r2SCAN+rVV10//rev-vdW-DF2 run on surface dissociation step Ti(NH2)Br4* + * → Ti(NH)Br4* + H* on N/Ti-terminated TiN(100) (remark: this method puts whole depositions too far uphill) finished: reaction energy (each species adsorbed separately) = 0.68 eV
ωB97M-V//r2SCAN+rVV10 run on otherwise H-covered Si(001)-2×1, reaction CH3* + H* → CH4(g) (recombinative desorption) at the two atoms of one dimer (Si-CH3 and Ge-H), 2.36 nm² cell (remark: not checked against measurements; other bonds change too; the surface rearranged as it relaxed) finished: reaction energy (to the separated products) = 1.77 eV, reaction energy (to the adsorbed products, before desorption) = 1.55 eV, desorption energy of the gaseous product = 0.22 eV
optB88-vdW//rev-vdW-DF2 run on O loss from MoO(acac)* to give Mo(acac)* and O* on Mo(111), acac: acetylacetonate (remark: this method puts whole depositions too far uphill) finished: reaction energy (each species adsorbed separately) = 0.32 eV
optB88-vdW//rev-vdW-DF2 run on splitting of adsorbed BH2N(C(CH3)(NCH3))(CH3) into surface-bound BH2 and N,N'-dimethylacetamidinate fragments on the (111) face of iridium, Me-amd: N,N'-dimethylacetamidinate (remark: not checked against measurements; a bond is so stretched that an adsorbate may be little more than its pieces) finished: reaction energy (each species adsorbed separately) = 0.19 eV
r2SCAN+rVV10//rev-vdW-DF2 run on the reaction Al(acac)(CH3)2* → Al(acac)(CH3)* + CH3* on Al/Rh-terminated RhAl(110), acac: acetylacetonate (remark: this method puts whole depositions too far uphill) finished: reaction energy (each species adsorbed separately) = -0.48 eV
RPBE//rev-vdW-DF2 run on the reaction Al(N(CH3)2)F2* → Al(N(CH3)2)F* + F* on Al-terminated Al3Ta(110) (remark: this method puts whole depositions too far uphill) finished: reaction energy (each species adsorbed separately) = 0.71 eV
RPBE//rev-vdW-DF2 run on reaction W((CH3)3CN)(N(CH3)2)* → W((CH3)3CN)* + N(CH3)2* on W(110) (remark: this method puts whole depositions too far uphill; a bond is so stretched that an adsorbate may be little more than its pieces; a ligand is bound by another atom than usual) finished: reaction energy (each species adsorbed separately) = 0.51 eV
r2SCAN+rVV10//rev-vdW-DF2 run on splitting of surface-bound BN into adsorbed boron and nitrogen atoms on Si-terminated tetragonal MoSi2(112) (remark: not checked against measurements; the surface itself rearranges; an adsorbed atom has sunk below the surface) finished: reaction energy (each species adsorbed separately) = -0.14 eV
HSE06-D3(BJ)//r2SCAN+rVV10 run on hydroxylated hexagonal La2O3(0001) with a surface OH concentration of 10.0 × 10¹⁴ cm⁻², reaction OH* + EtSH → SEt* + H2O (surface group's replacement), 1.20 nm² supercell (remark: not checked against measurements; the product isn't quite the equation's) finished: reaction energy (from the separated reactants to the separated products) = -0.48 eV, reaction energy (from the separated reactants to the adsorbed products, before desorption) = -1.06 eV, desorption energy of the gaseous product = 0.58 eV
HSE06-D3(BJ)//r2SCAN+rVV10 run on amorphous SiO2 with 4.1 OH per nm², reaction [C11H19O2]* + Mo(CO)6 → [C11H19O2]Mo(CO)5* + CO at a full inhibitor layer of 2,2,6,6-tetramethyl-3,5-heptanedione (enol) (bound by Hthd + OH* → C11H19O2* + H2O; 1.4 per nm²), 1.45 nm² cell (remark: not checked against measurements; one patch of a glass that a learned potential made; the reference layer relaxed to a lower form; the slab has a lower form) finished: reaction energy (from the separated reactants to the adsorbed products) = 0.89 eV, reaction energy (from the separated reactants to the separated products) = 1.06 eV
r2SCAN on r2SCAN+rVV10 geometries run on hydrogenated amorphous silicon carbide (SiC:H) with 42% H (modelled as Si40C44H60), reaction Si-CH3 + NH3 → Si-NH2 + CH4 of one molecule with one Si-CH3 bond, at one 1.89 Å bond picked as typical, with the attacked Si bonded to 4 C, and the leaving C to 3 H and 1 Si at angles of 111°, 111° and 112° to the bond (remark: the same calculation in r2SCAN+rVV10 missed its lab check on reaction energies; the glass is a bond-switching model) finished: reaction energy (from the free gas and the empty glass, with the by-product removed to the gas, negative if favourable) = -0.79 eV
optB88-vdW//r2SCAN+rVV10 run on clean cobalt (0001) surface, reaction Hf(NMe2)4 → C8H23HfN4* + H* (by C-H scission; Hf(NMe2)4 = tetrakis(dimethylamido)hafnium) at a full inhibitor layer of 3-hexyne (bound by hexyne → C6H9* + ½ H2; 3.4 per nm²), surface cell area 1.47 nm² (remark: not checked against measurements; a product has no bond to the surface, and might desorb) finished: reaction energy (from the separated reactants to the adsorbed products) = 0.26 eV